| crystal | case | functional | remark | result |
|---|---|---|---|---|
| non-crystalline In–Ga–Zn oxide with [In]:[Ga]:[Zn] = 1:3:2 | O atom (bonded to 3 Ga; 2.82 Å from the defect) at an O vacancy holding one H (charge +1; as H on metal; the missing O was bonded to 2 Ga and 1 Zn; nearest metals Ga at 1.7 Å, Zn at 1.9 Å, Ga at 2.1 Å, Ga at 2.9 Å and In at 3.5 Å) | r2SCAN | such values missed their lab check; a learned potential made the glass | quadrupole coupling C_Q of ¹⁷O 5.57 MHz; field-gradient asymmetry η 0.18 |
| amorphous InGaZnO4 of low density (5.24 g/cm³) | O atom (bonded to 3 Zn; 2.94 Å from the defect) at an O vacancy holding one H (charge -1; as H on metal; the missing O was bonded to 1 In, 1 Ga and 1 Zn; nearest metals Ga at 1.8 Å, Zn at 2.1 Å, In at 2.3 Å, Zn at 2.9 Å and Zn at 3.2 Å) | HSE06 on r²SCAN geometries | such values missed their lab check; a learned potential made the glass; it may ionize in a larger cell; metals trap two of the electrons, and in HSE06 such forms are almost never as stable as charge +1 | quadrupole coupling C_Q of ¹⁷O 4.01 MHz |
| gaseous SiH3I | name: iodosilane | ωB97M-V//ωB97X-D3(BJ) | - | vertical ionization energy 9.71 eV; adiabatic ionization energy 9.43 eV |
| reactant complex of the gas-phase protolysis Rh(CH2CHCHCH2)Cp + HCOOH → Rh(CH2CHCHCH2)(HCOO) + CpH | in the singlet electronic state | ωB97X-D3(BJ) | - | entropy at 298 K and 1 bar relative to the separated reactants -154.7 J/(mol K); total Hirshfeld charge on the first reactant's atoms 0.07 e |
| gas-phase reaction BMe2(NHiPr) → BHMe2 + HN=CMe2 | - | CCSD(T)//PBE0-D3(BJ) | not checked against measurements | activation enthalpy at 298 K (one step) 220.2 kJ/mol |
| the gas-phase dissociation WCl5(OiPr)⁺ → WCl5 + OiPr⁺ (rearranged) | - | ωB97M-V//ωB97X-D3(BJ) | not checked against measurements; the ion is at best metastable | dissociation energy at 0 K -1.26 eV |
| gas-phase DI channel e⁻ + SO$_2$H$_2$ → 2e⁻ + S(O)H$_2$⁺ + O | - | CCSD(T)//ωB97X-D3(BJ) | not checked against measurements | thermochemical threshold energy at 0 K 14.41 eV |
| amorphous In-Ga-Zn oxide (In:Ga:Zn = 3:1:2) | O atom (of a hydroxyl; neighbours In at 2.17 Å (which has 6 O), In at 2.19 Å (5 O); H at 0.981 Å; 0.98 Å from the defect) at interstitial H (charge -1; as a hydroxyl; nearest metals In at 2.6 Å, In at 2.7 Å, In at 3.0 Å, In at 3.0 Å and In at 3.1 Å) | HSE06 ΔSCF on r²SCAN geometries | a learned potential made the glass; the structure isn't a minimum in HSE06; it may ionize in a larger cell; metals trap two of the electrons, and in HSE06 such forms are almost never as stable as charge +1; includes a lasting rearrangement of the glass; without the cell's charged background, about 0.2 eV higher per unit of positive charge | core-level O 1s binding-energy shift (relative to its element's mean in the defect-free film) 1.07 eV |
| pristine molybdenum (110) substrate | C atom (in C4H10Ga; bonded to 3 H and C; C-C 1.53 Å) of reacted GaEt3 (split into C4H10Ga (on Mo) and C2H5 (on Mo)), θ = 0.89 nm⁻² | RPBE ΔSCF on r²SCAN+rVV10 geometries | not checked against measurements; other products may be lower; a charge-transfer final state, so the main line may lie higher | core-level C 1s binding-energy shift (relative to C bonded to 3 H and C in gaseous GaEt3, after adding the adsorbate-free surface's work function) -1.09 eV |
| CH$_3$NC(CH$_3$)(O)NCH$_2$ adsorbed on the Co(0001) surface | - | rev-vdW-DF2 | - | C-C bond length within the adsorbate 1.52 Å; C-O bond length within the adsorbate 1.35 Å |
| GaN | lithium atom occupying a gallium lattice site, charge -1, spin 1/2, about C3v symmetry, nucleus: Ga with 4 N at 1.88 to 1.97 Å, 3.87 Å from the atom with the most spin, mean of 6 alike | r²SCAN on HSE06 geometries | - | quadrupole coupling eQVzz/h of ⁶⁹Ga -20.5 MHz; net spin on the atom (in its Voronoi cell) -0.001 electrons |
| amorphous In-Ga-Zn oxide (In:Ga:Zn = 1:1:2) | Zn atom (with a share of the trapped electrons; neighbours O at 1.96, 1.99 and 2.48 Å; nearest metal Zn at 2.40 Å; 1.63 Å from the defect) at an O vacancy (charge 0; the missing O was bonded to 1 In, 1 Ga and 2 Zn; nearest metals Zn at 1.6 Å, Zn at 1.7 Å, In at 2.1 Å, Ga at 2.9 Å and Ga at 3.7 Å) | LAK on r²SCAN geometries | such values missed their lab check; a learned potential made the glass; includes a lasting rearrangement of the glass | quadrupole coupling C_Q of ⁶⁷Zn 37.6 MHz; field-gradient asymmetry η 0.20 |
| α-cristobalite SiO$_2$ cut along the (101) plane and hydroxylated to 4.9 Q³ Si–OH groups per nm² | etch step (*O)3HfF + HF(g) + H2O(g) → (*O)2HfF2···*OH + H2O(g) (HF adding across the Hf-O back bond, with H2O as the proton's relay; Hf in place of the reacting Si atom), cell area 1.63 nm² | rev-vdW-DF2//r²SCAN+rVV10 | not checked against measurements; a better way to the gas may need less | desorption energy of the gaseous product 0.82 eV |
| t-HfO$_2$ (110) slab in vacuum (P42/nmc, 2 cation layers) | indexed with a = 3.6 Å, b = 3.6 Å, c = 5.2 Å, coverage of 2 H$_2$O per 26 Å² on each surface | r²SCAN+rVV10 | not checked against measurements; the bare film was held to its symmetry; sensitive to the arrangement of H | change in ionisation energy from the bare film (from the bulk band edge, mean of both faces) -1.88 eV |
| Ge(100)-(2×1), with one OH and one H on each dimer, and every OH on the same side of the row | band of the Hf-Cl stretch of Cl bonded to Hf (the higher in wavenumber of 2 such; one mode per cell) at the reacting site after the step O-H* + HfCl4 → O-HfCl3* + HCl, 1.3 nm² cell | r²SCAN+rVV10 | the product may have lower forms | harmonic wavenumber 381 cm-1; harmonic wavenumber with D in place of H 380 cm-1 |
| SiBrCH3(a) → SiCH3(a) + Br(a) on the Si-terminated (110) face of Mo3Si | - | harmonic transition-state theory on RPBE//rev-vdW-DF2 | - | log10 of the forward rate constant in s⁻¹ (200 °C) 10.8; log10 of the forward rate constant in s⁻¹ (300 °C) 11.2; log10 of the forward rate constant in s⁻¹ (400 °C) 11.5; log10 of the backward rate constant in s⁻¹ (300 °C, per site at unit coverages) 9.5 |